* isolated Ag adatom at the B-type step (triangular microfacet) on Au(111): transition-state theory on r²SCAN+rVV10 (remark: this method missed its lab check on barriers; the prefactor is assumed, and may be tenfold off) Γ_ex per path for step descent at 25 °C 8.9e+06 s⁻¹, Γ_ex per path for step descent at 100 °C 9.7e+07 s⁻¹, Γ_ex per path for step descent at 250 °C 1.5e+09 s⁻¹, Γ_ex per path for step descent at 400 °C 6.8e+09 s⁻¹
* a single Al adatom at an A step (with a square microfacet), with Mg in every second site of its edge, of Al(111): transition-state theory on r²SCAN+rVV10 (remark: this method missed its lab check on barriers; the adatom is metastable, as it's lower once it enters or rearranges the surface; the added element's arrangement is assumed; the prefactor is assumed, and may be tenfold off; only a scale, as the barrier is under 3 kT) Γ_ex per path for step descent at 250 °C 3.8e+11 s⁻¹, Γ_ex per path for step descent at 400 °C 6.4e+11 s⁻¹